Simulation summary

ZnO (P63mc) with Mo on 6.25% of the Zn sites (2.6×10²¹ cm⁻³), periodic array of neutral dopants, at the undoped r2SCAN lattice, no spin-orbit coupling by LAK on r²SCAN geometries (remark: not checked against measurements) → Fermi energy measured from the bottom of the conduction band for rigid filling of the undoped host bands with as many electrons 1.737 eV, Fermi-level density of states N(EF) for the same number of electrons in rigid host bands 3.3e+21 per eV per cm³
GaAs (F-43m) with Sn on 1.56% of the Ga sites (3.4×10²⁰ cm⁻³), periodic array of neutral dopants, at the undoped r2SCAN lattice, no spin-orbit coupling by LAK on r²SCAN geometries (remark: not checked against measurements; the Fermi level is uncertain; the sampled k-points may miss some valleys) → Fermi energy measured from the bottom of the conduction band 0.493 eV
7.6×10²⁰ cm⁻³ Sb-doped SiC (polytype 3C, F-43m, Si-site dopant fraction 1.56%), periodic neutral impurities, r2SCAN lattice of the undoped host, spin-orbit coupling neglected by LAK on r²SCAN geometries (remark: not checked against measurements) → Fermi energy measured from the bottom of the conduction band 0.407 eV
InGaZnO4 (R3m) with [Hf_In] = 7.7×10²⁰ cm⁻³ (6.25% of all In sites), crystal with Ga and Zn in separate layers, periodic array of neutral dopants, at the undoped r2SCAN lattice, site symmetry 3m, no spin-orbit coupling by r2SCAN (remark: not checked against measurements; another form is close in energy, and other methods may prefer it) → penetration of the Fermi level into the conduction band of the impurity-free host with as many electrons in a uniform positive background 1.003 eV
heavily hydrogen-doped SnO2 (P42/mnm) with 1.56% oxygen-site substitution (8.6×10²⁰ cm⁻³), periodic neutral impurities, r2SCAN lattice of the undoped host, spin-orbit coupling neglected by r2SCAN (remark: not checked against measurements) → penetration of the Fermi level into the conduction band of the impurity-free host with as many electrons in a uniform positive background 1.117 eV
ZnO (hexagonal, P63mc) with 2.78% Si occupancy on the Zn site (1.2×10²¹ cm⁻³), periodic neutral impurities, r2SCAN lattice of the undoped host, spin-orbit coupling neglected by TASK on r²SCAN geometries (remark: not checked against measurements) → Fermi energy measured from the bottom of the conduction band 1.610 eV
Fd-3m Si_(1−x)Sb_x with x = 1.56% (7.7×10²⁰ substitutional Sb atoms per cm³), periodic neutral impurities, r2SCAN lattice of the undoped host, spin-orbit coupling neglected by HSE06 on r²SCAN geometries (remark: not checked against measurements) → Fermi energy measured from the bottom of the conduction band for rigid filling of the undoped host bands with as many electrons 0.243 eV, Fermi-level density of states N(EF) for the same number of electrons in rigid host bands 5.8e+21 per eV per cm³
heavily antimony-doped 3C-SiC (F-43m, doping concentration 1.5×10²¹ cm⁻³, 3.12% Si-site substitution), periodic neutral impurities, r2SCAN lattice of the undoped host, spin-orbit coupling neglected by HSE06 on r²SCAN geometries (remark: not checked against measurements) → Fermi energy measured from the bottom of the conduction band 0.659 eV
ZnO (hexagonal, P63mc) with 2.78% I occupancy on the O site (1.2×10²¹ cm⁻³), periodic neutral impurities, r2SCAN lattice of the undoped host, spin-orbit coupling neglected by TASK on r²SCAN geometries (remark: not checked against measurements) → Fermi energy measured from the bottom of the conduction band 1.135 eV
silicon-doped R3m InGaZnO4 with a dopant concentration of 1.4×10²¹ cm⁻³ (11.1% of the indium sites), Ga and Zn on separate crystal planes, periodically arranged neutral dopants, cell fixed to the undoped r2SCAN one, spin-orbit interaction omitted by LAK on r²SCAN geometries (remark: not checked against measurements) → Fermi energy measured from the bottom of the conduction band for rigid filling of the undoped host bands with as many electrons 1.309 eV, Fermi-level density of states N(EF) for the same number of electrons in rigid host bands 2.1e+21 per eV per cm³
germanium-doped R3m InGaZnO4 with a dopant concentration of 1.4×10²¹ cm⁻³ (11.1% of the gallium sites), Ga and Zn on separate crystal planes, periodically arranged neutral dopants, cell fixed to the undoped r2SCAN one, spin-orbit interaction omitted by LAK on r²SCAN geometries (remark: not checked against measurements) → penetration of the Fermi level into the conduction band of the impurity-free host with as many electrons in a uniform positive background 1.312 eV
GaN (space group P6_3mc) doped with 6.1×10²⁰ cm⁻³ of Si replacing 1.39% of the Ga atoms, periodic neutral impurities, r2SCAN lattice of the undoped host, spin-orbit coupling neglected by TASK on r²SCAN geometries (remark: not checked against measurements) → Fermi energy measured from the bottom of the conduction band for rigid filling of the undoped host bands with as many electrons 0.943 eV, Fermi-level density of states N(EF) for the same number of electrons in rigid host bands 1.3e+21 per eV per cm³